Simulation summary

AlN, Ca_{Al}–Sc_{Al}, charge +1, spin 1, about Cs symmetry, nucleus: Sc with 4 N at 2.02 to 2.08 Å, part of the defect, 4.7 Å from the atom with the most spin / HSE06 (remark: not checked against measurements) / quadrupole coupling eQVzz/h of ⁴⁵Sc -12.8 MHz / field-gradient asymmetry η 0.55
HfZrO4 [Pc], Sc on Hf's site next to Ta on Hf's site, polar orthorhombic phase, Hf and Zr in alternate (001) planes, charge -1, spin 1/2, about C1 symmetry, nucleus: Sc with 7 O at 2.07 to 2.39 Å, part of the defect, 3.52 Å from the atom with the most spin / PBEsol on HSE06 geometries (remark: not checked against measurements) / quadrupole coupling eQVzz/h of ⁴⁵Sc -12.7 MHz
baddeleyite (ZrO₂), Ga_{Zr}–Sc_{Zr}, charge -1, spin 1/2, about C1 symmetry, nucleus: Sc with 7 O at 2.06 to 2.29 Å, part of the defect, 2.29 Å from the atom with the most spin / r2SCAN on HSE06 geometries (remark: not checked against measurements; this charge is never the stable one; the sign means little, as η is near 1) / quadrupole coupling eQVzz/h of ⁴⁵Sc -12.5 MHz